compound & space group & system & method & remark & result \\
\hline
sinoite (Si$_{2}$N$_{2}$O) & - & Be$_\text{i}$ migration, path: the lowest for long-range travel along one line, charge +2 & HSE06 & a rival form or path lies close; not checked against measurements & migration volume (positive if pressure raises the barrier) -19.5 Å³; strain derivative of the migration barrier for biaxial strain in the (001) plane (tensile positive) 264 meV/%; change in migration barrier per unit tensile strain, uniaxial stress along [100] -18 meV/% \\
bcc W & - & diffusion of W-site vanadium via W vacancies, path: the lowest for long-range travel & PBEsol & a rival form or path lies close; this method missed its lab check & migration volume (positive if pressure raises the barrier) 0.5 Å³; rate of change of the diffusion barrier with equibiaxial tensile strain in the (110) plane, lowest value over orientations -75 meV/%; strain derivative of the migration barrier for biaxial strain in the (110) plane (tensile positive), maximum over orientations 50 meV/%; (∂E$_{m}$/∂ε)_min over orientations, uniaxial stress along [100], tension positive -6 meV/%; largest (most positive) strain coefficient of the migration energy among orientations, under uniaxial tension along [100] -2 meV/% \\
zinc-blende GaP & F-43m & In$_\text{i}$ migration, path: the lowest for long-range travel, charge +1 & HSE06 & a rival form or path lies close; not checked against measurements & migration volume (positive if pressure raises the barrier) -0.7 Å³; rate of change of the diffusion barrier with equibiaxial tensile strain in the (001) plane, lowest value over orientations -3 meV/%; strain derivative of the migration barrier for biaxial strain in the (001) plane (tensile positive), maximum over orientations 20 meV/%; (∂E$_{m}$/∂ε)_min over orientations, uniaxial stress along [110], tension positive -39 meV/%; largest (most positive) strain coefficient of the migration energy among orientations, under uniaxial tension along [110] 50 meV/% \\
zinc-blende AlAs & - & diffusion of Al-site Sn via Al vacancies, path: the lowest for long-range travel, charge -2 & PBEsol & a rival form or path lies close; not checked against measurements & migration volume (positive if pressure raises the barrier) 0.0 Å³; rate of change of the diffusion barrier with equibiaxial tensile strain in the (001) plane, lowest value over orientations -62 meV/%; strain derivative of the migration barrier for biaxial strain in the (001) plane (tensile positive), maximum over orientations 71 meV/%; (∂E$_{m}$/∂ε)_min over orientations, uniaxial stress along [110], tension positive -32 meV/%; largest (most positive) strain coefficient of the migration energy among orientations, under uniaxial tension along [110] 48 meV/% \\
zinc-blende InP & - & Sn$_\text{i}$ migration, path: the lowest for long-range travel, charge 0 & PBEsol & a rival form or path lies close; the same calculation in r2SCAN missed its lab check & migration volume (positive if pressure raises the barrier) 0.4 Å³; rate of change of the diffusion barrier with equibiaxial tensile strain in the (001) plane, lowest value over orientations -44 meV/%; strain derivative of the migration barrier for biaxial strain in the (001) plane (tensile positive), maximum over orientations 19 meV/%; (∂E$_{m}$/∂ε)_min over orientations, uniaxial stress along [110], tension positive -42 meV/%; largest (most positive) strain coefficient of the migration energy among orientations, under uniaxial tension along [110] 10 meV/% \\